DFT results

## diamond-cubic Ge (Fd-3m), Cu on Ge's site, at the measured lattice, charge 0, spin 1/2, about Cs symmetry, nucleus: Cu with 4 Ge at 2.30 to 2.38 Å, part of the defect and with the most spin
PBEsol on HSE06 geometries results
remark: transition-metal guests' couplings missed their lab check; probably depends on the cell's size; sensitive to the k-mesh; much of the isotropic part may be the PAW potential's error; rough, as it's sensitive to the k-mesh; the orbital term is left out, and may be large
isotropic ⁶³Cu hyperfine coupling a: -8.33 MHz

## CH2CCHCCH_ad → CH2CCHCC_ad + H_ad on the (010) facet of ScSi terminated by both Sc and Si (axis lengths c < a < b)
harmonic transition-state theory on rev-vdW-DF2 results
remark: this method missed its lab check on barriers
log10 of the forward rate constant in s⁻¹ (200 °C): -0.9
log10 of the forward rate constant in s⁻¹ (300 °C): 1.7
log10 of the forward rate constant in s⁻¹ (400 °C): 3.5
log10 of the backward rate constant in s⁻¹ (300 °C, per site at unit coverages): 4.6
log10 of the reaction probability per collision from the gas (300 °C): 0.0

## heavily Si-doped γ-InSe (R3m), [Si] = 5.3×10²⁰ cm⁻³ (3.12% of In sites), bulk layered crystal, periodic array of neutral dopants, site beside 3 Se and 1 In (in its layer's upper half, along z), at the undoped r2SCAN+rVV10 lattice, site symmetry 3m
r2SCAN+rVV10 results
remark: not checked against measurements; another form is close in energy, and other methods may prefer it; rough, as the carriers share unlike valleys
mean linear lattice strain if the cell were freed: -0.143 %
lattice strain along c if the cell were freed: -0.313 %
lattice strain perpendicular to c if the cell were freed: -0.059 %
linear lattice strain per dopant density: -2.70 Å³
theoretical change in the band gap from the dopants' lattice strain alone: -0.008 eV

## monoclinic Ga2O3, oxygen-site carbon paired with interstitial lithium (C_O–Li_i), charge 0, spin 1/2, on the O site with 4 Ga at a mean 2.01 Å, about C1 symmetry, nucleus: Ga with 5 O at 1.92 to 2.12 Å and 1 C at 2.23 Å, 2.23 Å from the atom with the most spin
r2SCAN on HSE06 geometries results
remark: this charge is never the stable one; the isotropic part lacks core polarization; in a test radical the isotropic part was over 25% off the all-electron value
isotropic ⁶⁹Ga hyperfine coupling a: 284 MHz
axial ⁶⁹Ga hyperfine coupling b (A∥ = a + 2b): 27.6 MHz

## the aqueous cleavage of the Si-Si bond of SiH3-SiH3 (a cluster model of silicon) by HF, 6 further explicit waters, etchant at 1 mol/L, associative path
r2SCAN-D4/SMD//B3LYP-D4 results
remark: this method missed its lab check
Gibbs energy barrier at 25 °C (largest rise from the reactants or any minimum reached first): 96.3 kJ/mol
log10 of the Eyring rate per bond in s⁻¹ (25 °C, 1 mol/L of etchant): -4.1

## α-cristobalite SiO2(101) with single silanols (one OH per surface Si) at 4.9 per nm², reaction O-H* + V(NEtMe)4 → O-V(NEtMe)3* + HNEtMe (first ligand exchange), A = 1.63 nm² per surface cell
rev-vdW-DF2//r2SCAN+rVV10 results
remark: not checked against measurements; other bonds change too
reaction energy (from the separated reactants to the separated products): -1.22 eV
reaction energy (from the separated reactants to the adsorbed products, before desorption): -1.76 eV
desorption energy of the gaseous product: 0.54 eV

## polar orthorhombic (Pca21) HfO2 with Y on 6.25% of the cation sites and compensating vacancies on 1.56% of the O sites, (111) film at -3% biaxial strain, one quasi-random Hf30Y2O63 cell, uniform polarization reversal with oxygen crossing the cation planes, through Pbcm
r2SCAN+rVV10 results
volume per cation site (at the transition state): 31.82 Å³
theoretical band gap (at the transition state): 3.63 eV

## the reaction Si(CH3)3(OCH(CH2N(CH3)2)(CH3))* → dmap* + Si(CH3)3* on Ni(111), dmap: 1-dimethylamino-2-propoxide
harmonic transition-state theory on optB88-vdW//rev-vdW-DF2 results
remark: the same calculation in rev-vdW-DF2 missed its lab check on barriers
log10 of the forward rate constant in s⁻¹ (200 °C): -3.8
log10 of the forward rate constant in s⁻¹ (300 °C): -1.1
log10 of the forward rate constant in s⁻¹ (400 °C): 0.7
log10 of the backward rate constant in s⁻¹ (300 °C, per site at unit coverages): -1.5
log10 of the reaction probability per collision from the gas (300 °C): -6.2

## N dangling bond (backed by two Si) near the interface of Si3N4 on GaN(1-100), z = 3.4 Å into amorphous Si3N4, with z = 0 at interface 2
hybrid DFT (HSE06) results
remark: one site in one model; this method missed its lab check
transition level above valence band of amorphous Si3N4 (0/-1): 1.34 eV
transition level below conduction band of amorphous Si3N4 (0/-1): 3.11 eV

## surface reaction Ir(CH2CHCH2)3(ads) + O(ads) → Ir(CH2CHCH2)2(ads) + CH2CH(CH2)O(ads) on Ir(111) bearing 5.0 preadsorbed O per nm², in-plane cell area 1.61 nm²
rev-vdW-DF2 results
remark: this method missed its lab check on clean surfaces' barriers; a lower path may have been missed; only an estimate, as no saddle converged
activation barrier from the separately adsorbed reactants: 0.94 eV

## the reaction Rh(acac)3* + O* → Rh(acac)2* + CH3C(O)2CHC(CH3)O* on Rh(100), acac: acetylacetonate
rev-vdW-DF2 results
remark: this method puts whole depositions too far uphill
reaction energy (each species adsorbed separately): -1.20 eV

## Cl on O's site in amorphous In-Zn oxide (In:Zn = 2:1), at an O site originally bonded to In at 2.07 Å, In at 2.15 Å, In at 2.23 Å, In at 2.52 Å
HISS results
remark: a learned potential made the glass; not checked against measurements; one site in one model; includes a lasting rearrangement of the glass
Fermi level, counted upwards from the conduction band minimum, at which the ion takes two electrons and parts into a neutral O vacancy and a distant ion (charge +1): 0.21 eV

## an N vacancy with added 2 H near the interface of Si3N4 on Si(001), 0.3 Å into the amorphous Si3N4 from interface 1
TASK results
remark: one site in one model; the same calculation in HSE06 missed its lab check
transition level above valence band of Si (+1/-1): 0.65 eV

## the reaction SiH4* → SiH3* + H* on Ni/Si-terminated NiSi(111) precovered with 2.6 PF3 per nm², 1.16 nm² cell
RPBE//rev-vdW-DF2 results
remark: the reactant is unbound in this method, so this means little
activation barrier from the adsorbed reactant: 0.31 eV

## GaN(10-10) (clean surface), O atom (bonded to C, and to Ga of the surface; one of 2 alike) of intact adsorbed CO2, coverage 1.01 × 10¹⁴ cm⁻²
HSE06 ΔSCF on r2SCAN+rVV10 geometries results
remark: its lab check passed, but had no case like this
core-level O 1s binding energy (from the vacuum level of the adsorbate-free surface, calibrated to one measured line): 536.50 eV

## reaction PtF6(g) + 3/2 CH3OH(g) → Pt(s) + 3/2 CO(g) + 6 HF(g), per Pt atom deposited
rev-vdW-DF2 results
remark: this method missed its lab check, putting depositions too far uphill
electronic reaction energy: -6.21 eV
reaction free energy with each gas at 1 bar (200 °C): -9.77 eV
reaction free energy with each gas at 1 bar (300 °C): -10.46 eV
reaction free energy with each gas at 1 bar (400 °C): -11.14 eV

## rutile TiO2 (P42/mnm), titanium-site osmium (Os_Ti), spin state with total moment 1 μB for defect charge -1 and 0 μB for defect charge -2
DFT (r2SCAN) results
remark: the spin is unsure; depends on the cell's size
mass-weighted displacement ΔQ between the charge states (-1/-2): 1.75 amu^½ Å
largest displacement of an atom between the charge states (-1/-2): 0.08 Å

## hydroxylated α-Al2O3(1-102), with 4.1 terminal OH and 4.1 bridging OH per nm², after adsorbing 0.8 HCl per nm², reaction HCl(g) → HCl(surface, split or whole), surface area of 1.22 nm² per cell
RPBE//r2SCAN+rVV10 results
remark: not checked against measurements; the starting surface has a lower form
mean reaction energy (from zero up to this coverage): -1.42 eV

## germanium (space group Fd-3m) substitutionally doped with magnesium to 6.8×10²⁰ atoms/cm³ (1.56 atomic percent), periodically repeated neutral dopants, lattice constants fixed at the undoped r2SCAN values, no SOC, L-point conduction band edge
HSE06 on r2SCAN geometries results
remark: not checked against measurements
dopant scattering potential for holes (rms matrix element times cell volume, between states 0.55 Å⁻¹ apart and 0.38 eV from the band edge): 170 eV Å³

## β-phase Si3N4(0001) at coverages of 6.0 NH2 nm⁻² and 6.0 NH nm⁻², reaction N-H* + B(OMe)3 → N-B(OMe)2* + MeOH (first ligand exchange), in-plane supercell area of 1.50 nm²
r2SCAN+rVV10 results
H-O distance at the transition state (a bond that the reaction forms): 1.24 Å
B-N distance at the transition state (a bond that the reaction forms): 1.50 Å
N-H distance at the transition state (a bond that the reaction breaks): 1.31 Å
B-O distance at the transition state (a bond that the reaction breaks): 1.60 Å
lower bound on the transition state's imaginary frequency: 890 cm-1

## monoclinic ZnGaInO4 (P2/m), zinc-site lithium paired with zinc on the gallium site (Li_Zn–Zn_Ga), Ga and Zn ordered in rows, charge +1, spin 3/2, about C1 symmetry, nucleus: In with 6 O at 2.15 to 2.24 Å, 4.45 Å from the atom with the most spin
r2SCAN on HSE06 geometries results
quadrupole coupling eQVzz/h of ¹¹⁵In: 177 MHz
net spin on the atom (in its Voronoi cell): -0.001 electrons

## bixbyite In2O3, indium-site gallium paired with indium-site molybdenum (Ga_In–Mo_In), charge +2, spin 1/2, on the In site with 6 O at a mean 2.19 Å and the In site with 6 O at a mean 2.19 Å, about C1 symmetry, nucleus: In with 6 O at 2.14 to 2.34 Å, 3.39 Å from the atom with the most spin
r2SCAN on HSE06 geometries results
quadrupole coupling eQVzz/h of ¹¹⁵In: 177 MHz
net spin on the atom (in its Voronoi cell): 0.003 electrons

## Sn–O bond cleavage in Sn(OH)2F-OSn(OH)3 (a cluster model of SnO2) by H3PO4 in aqueous solution, 1 M etchant, 3 more waters treated explicitly, bond from the metal to the incoming group forms first
PBE0-D3(BJ)/SMD//B3LYP-D4 results
remark: this method missed its lab check; the change with temperature is unreliable; rough, as its top isn't a saddle; the metal has fewer neighbors than in many solids, so may react far more easily than its film; the metal may hold too few waters; ωB97M-V's barriers on metals are below measured ones; forms with a further bridge, which can be much lower, were left out
log10 of the Eyring rate per bond in s⁻¹ (80 °C, 1 mol/L of etchant): 4.9
log10 of the Eyring rate per bond in s⁻¹ (160 °C, 1 mol/L of etchant): 6.4

## HfO2(-111) (monoclinic, fluorinated, F coverage 18.3 nm⁻²), Zr atom (bonded to 4 N, and to 2 F of the surface) of intact adsorbed Zr(NMe2)4, coverage 0.76 × 10¹⁴ cm⁻²
r2SCAN+rVV10 results
remark: the surface is metastable, as it has a lower form; a bond of the surface opens
shortest bond length Zr-N: 1.99 Å
longest bond length Zr-N: 2.41 Å
shortest bond length Zr-F (to the surface): 2.26 Å
longest bond length Zr-F (to the surface): 2.50 Å
height above the adsorbate-free surface's top heavy atom: 1.4 Å

## Ti at the Σ5 CSL twist boundary on the (001) plane of fcc Cu, solute coverage 1.56 atoms/nm²
DFT (PBEsol) results
remark: the same calculation in r2SCAN missed its lab check
segregation energy from its most stable site in bulk Cu (negative if bound) (most stable site): -0.29 eV

## amorphous In-Ga-Zn-O (In:Ga:Zn = 2:1:1), O atom (bonded to 1 In, 1 Ga and 2 Zn; 2.40 Å from the defect) at an O vacancy holding one H (charge -1; as H on metal; the missing O was bonded to 1 In, 1 Ga and 1 Zn; nearest metals Ga at 1.5 Å, In at 1.9 Å, Zn at 2.4 Å, Ga at 3.4 Å and Ga at 3.6 Å)
LAK on r2SCAN geometries results
remark: such values missed their lab check; a learned potential made the glass; it may ionize in a larger cell; metals trap two of the electrons, and in HSE06 such forms are almost never as stable as charge +1
quadrupole coupling C_Q of ¹⁷O: 3.57 MHz

## rhombohedral Bi2Te3, interstitial cobalt (Co_i)
r2SCAN+rVV10 with HSE06 band edges results
remark: a lower state may be missing; a charge may not be stable; such peaks were too low in GaN; this method missed its lab check on levels
emission peak if radiative (electron capture at charge +2): 0.33 eV

## CuAu-I ordered In0.5Ga0.5As, vacancy on the arsenic sublattice paired with interstitial hydrogen (V_As–H_i), In and Ga in alternate (001) planes (the real alloy is mostly random), charge +2, C2v symmetry, local vibrational mode: the 2nd highest of 3, a bend or wag of H across its bonds to In and In
HSE06 at r2SCAN's lattice results
remark: the structure may be metastable in r2SCAN
harmonic wavenumber (64-site cell, one k-point): 701 cm-1

## first intermediate in the aqueous cleavage of the Ge-O bond of Ge(OH)3-OSiH3 (a cluster model of SiGe's oxide) by acid hydrolysis with H3O⁺, 2 further explicit waters, etchant at 1 mol/L, associative path; at this point: adduct
ωB97M-V/SMD//B3LYP-D4 results
Ge-O Wiberg bond order (bond to the leaving group): 0.67
intrinsic atomic orbital charge on the central Ge: 1.76 e
intrinsic atomic orbital charge on the leaving O: -1.00 e

## dissociation of adsorbed H2O2 into 2 adsorbed OH on Mo(110) at a Cl precoverage of 8.9 nm⁻², in-plane cell area 1.12 nm²
rev-vdW-DF2 results
remark: this method missed its lab check on clean surfaces' barriers; an adsorbed state may be short-lived; only a state on top of the layer, and a chemisorbed one may have been missed; the barrier may be too high, as the path starts above the reactants' lowest state; the layer rearranges into a higher form than its reference, and a lower one may exist; the saddle is mainly another motion than the bond's breaking
activation barrier from the adsorbed reactant: 0.91 eV

## interfacial O-vacancy–NH complex at the a-HfO2/1L-WSe2 interface, z = 2.0 Å into amorphous HfO2, with z = 0 at interface 1
r2SCAN+rVV10 results
remark: one site in one model; not checked against measurements
binding energy (positive if bound) relative to a free NH radical (charge 0 before and after): 7.50 eV

## anatase polymorph of TiO2 with 1 Gd and 1 Ta incorporated substitutionally at Ti sites for every 16 formula units, energetically preferred among sampled configurations, mechanically free, P1 structure
r2SCAN+rVV10 results
remark: not checked against measurements
mean bond length of Ti: 1.945 Å
shortest bond of Ti: 1.780 Å
effective coordination number of Ti: 5.8
largest displacement of Ti from its ideal site: 0.20 Å
mean bond length of Gd: 2.189 Å
shortest bond of Gd: 2.143 Å